| compound | space group | system | method | ΔE_sub [eV] |
|---|---|---|---|---|
| KCu4S3 | P4/mmm | C substituting for S (4-fold site), 1 in 12 | PBEsol | 4.15 |